{"formula": "rhombohedral Li4Au2SiSn", "sg": "R3m, #160", "xc": "DFT (PBEsol)", "formation energy [eV per atom]": -0.5}
{"formula": "cubic PbTiO3", "case": "Pmmm prior to relaxation", "xc": "DFT (PBE)", "formation energy [eV per atom]": -2.3, "observed": "PbTiO3 (distorted CaTiO3 type, P4mm): formation enthalpy -286.5 kcal/mol (298 K)"}
{"formula": "tetragonal TaGeSi", "sg": "I4mm, #107", "xc": "DFT (PBE)", "formation energy [eV per atom]": -0.3}
{"formula": "PbSrZr2O6", "sg": "Amm2", "xc": "r2SCAN meta-GGA", "remark": "doubtful: it includes the strain energy of another functional's geometry", "formation energy [eV per atom]": -3.2}
{"formula": "tetragonal Ba2NbTaO6", "sg": "P4/mmm, #123", "xc": "LAK", "remark": "doubtful: it includes the strain energy of another functional's geometry", "formation energy [eV per atom]": -3.1}
{"formula": "orthorhombic BaGe", "sg": "Cmcm, #63", "xc": "PET-MAD-S 1.6 (machine-learned potential)", "formation energy [eV per atom]": -0.7}
{"formula": "orthorhombic ZrO2", "sg": "Pbcn, #60", "xc": "SevenNet-l3i5 (machine-learned potential)", "formation energy [eV per atom]": -3.3, "observed": "ZrO2 (phase not stated): formation enthalpy -1090 kJ/mol (298 K)"}
{"formula": "tetragonal ThCo2Ge2", "sg": "P4/nmm, #129", "xc": "r2SCAN meta-GGA", "formation energy [eV per atom]": -0.5}
{"formula": "HfZr3N4", "sg": "P-3m1", "case": "P-3m1 order with 12% unlike pairs", "xc": "PW91", "remark": "doubtful: it includes the strain energy of another functional's geometry", "formation energy [eV per atom]": -1.8}
{"formula": "monoclinic GaSn2", "sg": "P2, #3", "xc": "r2SCAN meta-GGA", "remark": "doubtful: it includes the strain energy of another functional's geometry", "formation energy [eV per atom]": 0.2}
{"formula": "WTe2", "case": "sheet", "xc": "PET-OMAD-S (machine-learned potential)", "formation energy [eV per atom]": -0.1}
{"formula": "orthorhombic SrSnO3", "sg": "Imma, #74", "xc": "MACE-MPA-0 (machine-learned potential)", "formation energy [eV per atom]": -2.4}